Task: estimate the MACE-MPA-0 (machine-learned potential) result for ordered InP0.5As0.25Sb0.25 [P-4m2, tetragonal].
Answer: lowest optical phonon at the zone centre (negative if imaginary) 46.21 cm⁻¹

Task: estimate the GGA-PBE result for Ti2GeO6 [C222, orthorhombic] (lattice fixed to that of Ti2SnO6).
Answer: lowest optical phonon at the zone centre (negative if imaginary) 116.0 cm⁻¹ and mean electronic relative permittivity 3.321

Task: estimate the GGA-PBE result for Hf3Zr6V4Co [P63/mmc, hexagonal].
Answer: net magnetic moment 0.00 μB per atom

Task: estimate the GGA-PBE result for RuNbN2 [P4/mmm].
Answer: density 8.849 g/cm³, mean distance to the nearest neighbour 2.158 Å, lattice constant a 3.107 Å, lattice constant c 4.316 Å and mean distance from the Ru site to its 6 nearest neighbours 2.184 Å

Q: What does r²SCAN give for PtPdGeSi [Pm, monoclinic] (+2.4% strain along [100], no Poisson relaxation)?
A: The density of states within about 0.2 eV of the Fermi level is 0.272 states/eV per atom, the energy relative to the unstrained cell is 6.248 meV/atom and the uniaxial stress, positive in tension is 5.361 GPa.

Q: What does r²SCAN give for BaSb2 [P21/m] (+3% uniaxial strain along [010]) (remark: doubtful)?
A: The density of states within about 0.2 eV of the Fermi level is 0.138 states/eV per atom.

Q: What does PET-OMat-S (machine-learned potential) give for CaLi9Co2 [P6/mmm] (remark: without LO-TO splitting)?
A: The highest zone-center phonon frequency is 392 cm⁻¹.

Q: What does PET-OMat-S (machine-learned potential) give for ordered In0.2Ga0.8As0.2Sb0.8 [R3m, rhombohedral] (remark: without LO-TO splitting)?
A: The highest zone-center phonon frequency is 212 cm⁻¹.